Computed values

According to r2SCAN meta-GGA, Hf6Zr3O (space group Cmc21) has a plasma energy ħω_p of 2.85 eV, a Fermi velocity v$_F$ (rms) of 3.57 ×10⁵ m/s, an electrical resistivity times electron MFP of 22.4 ×10⁻¹⁶ Ω m², a plasma frequency along the direction where it is lowest of 2.04 eV, a maximum plasma energy ħω_p of 3.88 eV and a ρ × λ (best axis) of 12.3 ×10⁻¹⁶ Ω m².

According to r2SCAN meta-GGA, Pd$_2$InS$_3$ (space group P$\bar{3}$m1, trigonal) has a plasma energy ħω_p of 2.69 eV, a Fermi velocity v$_F$ (rms) of 3.70 ×10⁵ m/s, an electrical resistivity times electron MFP of 28.3 ×10⁻¹⁶ Ω m², a plasma frequency along the direction where it is lowest of 2.00 eV, a maximum plasma energy ħω_p of 2.98 eV and a ρ × λ (best axis) of 23.3 ×10⁻¹⁶ Ω m².

At the r2SCAN meta-GGA level, BaMg$_{11}$Ag (space group C2/m, monoclinic) shows a plasma energy ħω_p of 4.07 eV, a Fermi velocity v$_F$ (rms) of 5.78 ×10⁵ m/s, an electrical resistivity times electron MFP of 19.0 ×10⁻¹⁶ Ω m², a plasma frequency along the direction where it is lowest of 3.63 eV, a maximum plasma energy ħω_p of 4.63 eV and a ρ × λ (best axis) of 15.9 ×10⁻¹⁶ Ω m².

At the r2SCAN meta-GGA level, La2Ni3Ga4Al (space group P-4m2) shows a plasma energy ħω_p of 3.91 eV, a Fermi velocity v$_F$ (rms) of 4.20 ×10⁵ m/s, an electrical resistivity times electron MFP of 14.3 ×10⁻¹⁶ Ω m², a plasma frequency along the direction where it is lowest of 2.46 eV, a maximum plasma energy ħω_p of 4.46 eV and a ρ × λ (best axis) of 11.0 ×10⁻¹⁶ Ω m².

At the r2SCAN meta-GGA level, C2CuSnTi4 (space group P-6m2, #187) shows a plasma energy ħω_p of 3.53 eV, a Fermi velocity v$_F$ (rms) of 3.48 ×10⁵ m/s, an electrical resistivity times electron MFP of 15.1 ×10⁻¹⁶ Ω m², a plasma frequency along the direction where it is lowest of 2.48 eV, a maximum plasma energy ħω_p of 3.95 eV and a ρ × λ (best axis) of 12.4 ×10⁻¹⁶ Ω m².

According to r2SCAN meta-GGA, Ni$_7$P$_4$ (space group P$\bar{6}$m2, hexagonal) has a plasma energy ħω_p of 3.24 eV, a Fermi velocity v$_F$ (rms) of 2.57 ×10⁵ m/s, an electrical resistivity times electron MFP of 15.2 ×10⁻¹⁶ Ω m², a plasma frequency along the direction where it is lowest of 3.07 eV, a maximum plasma energy ħω_p of 3.56 eV and a ρ × λ (best axis) of 12.3 ×10⁻¹⁶ Ω m².

According to r2SCAN meta-GGA, BaMg$_3$Si$_2$ (space group C2/m, monoclinic) has a plasma energy ħω_p of 2.28 eV, a Fermi velocity v$_F$ (rms) of 3.82 ×10⁵ m/s, an electrical resistivity times electron MFP of 39.0 ×10⁻¹⁶ Ω m², a plasma frequency along the direction where it is lowest of 1.32 eV, a maximum plasma energy ħω_p of 2.68 eV and a ρ × λ (best axis) of 29.3 ×10⁻¹⁶ Ω m².

According to r2SCAN meta-GGA, La$_2$NiAu (space group Pmc2$_1$, orthorhombic) has a plasma energy ħω_p of 2.97 eV, a Fermi velocity v$_F$ (rms) of 3.05 ×10⁵ m/s, an electrical resistivity times electron MFP of 18.7 ×10⁻¹⁶ Ω m², a plasma frequency along the direction where it is lowest of 2.77 eV, a maximum plasma energy ħω_p of 3.11 eV and a ρ × λ (best axis) of 18.1 ×10⁻¹⁶ Ω m².

At the r2SCAN meta-GGA level, V$_6$NiSb (space group Pm$\bar{3}$, cubic) shows a plasma energy ħω_p of 2.94 eV, a Fermi velocity v$_F$ (rms) of 2.42 ×10⁵ m/s, an electrical resistivity times electron MFP of 14.6 ×10⁻¹⁶ Ω m² and a spin polarization of the current of -33 %.

According to r2SCAN meta-GGA, BaAuIn$_2$Al (space group I4mm, tetragonal) has a plasma energy ħω_p of 5.16 eV, a Fermi velocity v$_F$ (rms) of 7.92 ×10⁵ m/s, an electrical resistivity times electron MFP of 15.2 ×10⁻¹⁶ Ω m², a plasma frequency along the direction where it is lowest of 4.75 eV, a maximum plasma energy ħω_p of 5.35 eV and a ρ × λ (best axis) of 13.6 ×10⁻¹⁶ Ω m².

According to r2SCAN meta-GGA, Li4MgCd3 (space group P-4m2) has a plasma energy ħω_p of 6.72 eV, a Fermi velocity v$_F$ (rms) of 9.95 ×10⁵ m/s, an electrical resistivity times electron MFP of 11.3 ×10⁻¹⁶ Ω m², a plasma frequency along the direction where it is lowest of 6.40 eV, a maximum plasma energy ħω_p of 6.87 eV and a ρ × λ (best axis) of 10.7 ×10⁻¹⁶ Ω m².

At the r2SCAN meta-GGA level, Sr2Ga3 (space group Fdd2) shows a plasma energy ħω_p of 2.76 eV, a Fermi velocity v$_F$ (rms) of 3.76 ×10⁵ m/s, an electrical resistivity times electron MFP of 28.2 ×10⁻¹⁶ Ω m², a plasma frequency along the direction where it is lowest of 2.31 eV, a maximum plasma energy ħω_p of 3.43 eV and a ρ × λ (best axis) of 20.2 ×10⁻¹⁶ Ω m².

According to r2SCAN meta-GGA, La$_3$Cu$_2$Zn$_2$Si$_4$ (space group Immm, orthorhombic) has a plasma energy ħω_p of 2.78 eV, a Fermi velocity v$_F$ (rms) of 3.90 ×10⁵ m/s, an electrical resistivity times electron MFP of 28.2 ×10⁻¹⁶ Ω m², a plasma frequency along the direction where it is lowest of 2.27 eV, a maximum plasma energy ħω_p of 3.18 eV and a ρ × λ (best axis) of 24.0 ×10⁻¹⁶ Ω m².

According to r2SCAN meta-GGA, L12 Fe$_3$Al has a plasma energy ħω_p of 3.86 eV, a Fermi velocity v$_F$ (rms) of 4.24 ×10⁵ m/s, an electrical resistivity times electron MFP of 15.8 ×10⁻¹⁶ Ω m² and a spin polarization of the current of 28 %.

At the r2SCAN meta-GGA level, VWIr$_3$ (space group P$\bar{1}$, triclinic) shows a plasma energy ħω_p of 3.75 eV, a Fermi velocity v$_F$ (rms) of 3.24 ×10⁵ m/s, an electrical resistivity times electron MFP of 12.7 ×10⁻¹⁶ Ω m², a plasma frequency along the direction where it is lowest of 3.32 eV, a maximum plasma energy ħω_p of 4.28 eV and a ρ × λ (best axis) of 10.1 ×10⁻¹⁶ Ω m².

According to r2SCAN meta-GGA, Cs$_3$ZnF$_6$ (space group C2/m, monoclinic) has a plasma energy ħω_p of 1.30 eV, a Fermi velocity v$_F$ (rms) of 1.68 ×10⁵ m/s, an electrical resistivity times electron MFP of 50.2 ×10⁻¹⁶ Ω m², a plasma frequency along the direction where it is lowest of 1.28 eV, a maximum plasma energy ħω_p of 1.33 eV and a ρ × λ (best axis) of 48.0 ×10⁻¹⁶ Ω m².

At the r2SCAN+rVV10 level, Rb$_2$PuZrSe$_4$ (space group P2/m, monoclinic) shows a plasma energy ħω_p of 1.37 eV, a Fermi velocity v$_F$ (rms) of 2.10 ×10⁵ m/s, an electrical resistivity times electron MFP of 69.8 ×10⁻¹⁶ Ω m², a plasma frequency along the direction where it is lowest of 0.09 eV, a maximum plasma energy ħω_p of 1.92 eV and a ρ × λ (best axis) of 38.2 ×10⁻¹⁶ Ω m².

According to r2SCAN meta-GGA, TiFe$_3$Rh$_4$ (space group P4/mmm, tetragonal) has a plasma energy ħω_p of 3.53 eV, a Fermi velocity v$_F$ (rms) of 2.60 ×10⁵ m/s, an electrical resistivity times electron MFP of 12.1 ×10⁻¹⁶ Ω m², a plasma frequency along the direction where it is lowest of 3.02 eV, a maximum plasma energy ħω_p of 3.75 eV and a ρ × λ (best axis) of 11.0 ×10⁻¹⁶ Ω m².

According to r2SCAN meta-GGA, LaMgRhIn3 (space group Pmma) has a plasma energy ħω_p of 3.51 eV, a Fermi velocity v$_F$ (rms) of 4.96 ×10⁵ m/s, an electrical resistivity times electron MFP of 21.6 ×10⁻¹⁶ Ω m², a plasma frequency along the direction where it is lowest of 3.40 eV, a maximum plasma energy ħω_p of 3.69 eV and a ρ × λ (best axis) of 20.4 ×10⁻¹⁶ Ω m².

At the r2SCAN meta-GGA level, Sc$_7$SiS$_5$ (space group Cmcm, orthorhombic) shows a plasma energy ħω_p of 2.33 eV, a Fermi velocity v$_F$ (rms) of 2.53 ×10⁵ m/s, an electrical resistivity times electron MFP of 25.1 ×10⁻¹⁶ Ω m², a plasma frequency along the direction where it is lowest of 1.91 eV, a maximum plasma energy ħω_p of 2.57 eV and a ρ × λ (best axis) of 21.1 ×10⁻¹⁶ Ω m².

At the r2SCAN meta-GGA level, HfNb$_2$Mo (space group Immm, orthorhombic) shows a plasma energy ħω_p of 5.88 eV, a Fermi velocity v$_F$ (rms) of 4.85 ×10⁵ m/s, an electrical resistivity times electron MFP of 7.36 ×10⁻¹⁶ Ω m², a plasma frequency along the direction where it is lowest of 5.16 eV, a maximum plasma energy ħω_p of 6.83 eV and a ρ × λ (best axis) of 5.25 ×10⁻¹⁶ Ω m².

At the r2SCAN meta-GGA level, Ti$_4$C$_2$As (space group Cmcm, orthorhombic) shows a plasma energy ħω_p of 2.71 eV, a Fermi velocity v$_F$ (rms) of 3.10 ×10⁵ m/s, an electrical resistivity times electron MFP of 22.0 ×10⁻¹⁶ Ω m², a plasma frequency along the direction where it is lowest of 2.18 eV, a maximum plasma energy ħω_p of 3.37 eV and a ρ × λ (best axis) of 14.2 ×10⁻¹⁶ Ω m².

At the r2SCAN meta-GGA level, AuInSn (space group P4$_2$/mmc, tetragonal) shows a plasma energy ħω_p of 6.56 eV, a Fermi velocity v$_F$ (rms) of 10.9 ×10⁵ m/s, an electrical resistivity times electron MFP of 13.0 ×10⁻¹⁶ Ω m², a plasma frequency along the direction where it is lowest of 6.25 eV, a maximum plasma energy ħω_p of 6.71 eV and a ρ × λ (best axis) of 12.4 ×10⁻¹⁶ Ω m².

According to r2SCAN meta-GGA, Ti$_2$Co$_3$In (space group P$\bar{3}$m1, trigonal) has a plasma energy ħω_p of 2.44 eV, a Fermi velocity v$_F$ (rms) of 3.00 ×10⁵ m/s, an electrical resistivity times electron MFP of 26.9 ×10⁻¹⁶ Ω m², a plasma frequency along the direction where it is lowest of 2.38 eV, a maximum plasma energy ħω_p of 2.54 eV and a ρ × λ (best axis) of 25.5 ×10⁻¹⁶ Ω m².